Simulation summary

| Crystal | Symmetry | Theory | Reflectance (450 nm) [%] | Reflectance (550 nm) [%] | Reflectance (633 nm) [%] | Reflectance (650 nm) [%] |
|---|---|---|---|---|---|---|
| Sc2Ir5SiB2 | P4/mbm | r2SCAN | 47 | 49 | 44 | 43 |
| ordered Ba₀.₂Sr₀.₈Zn | P4/mmm | r2SCAN | 63 | 61 | 61 | 60 |
| ordered W₀.₂₅Mo₀.₇₅B | Imm2 | r2SCAN | 55 | 65 | 64 | 64 |
| Mn₄O₁₂YZn₃ | Im-3 | r2SCAN+U | 20 | 25 | 25 | 25 |
| Hf₂PdZn₃ | P6/mmm | r2SCAN | 51 | 55 | 53 | 54 |
| BLaRu₂Sn₂ | P4/mmm | r2SCAN | 44 | 39 | 42 | 42 |
| V2W3Cr | Cmmm | r2SCAN | 56 | 57 | 55 | 55 |
| AsLaS | Pnma | r2SCAN | 42 | 37 | 36 | 36 |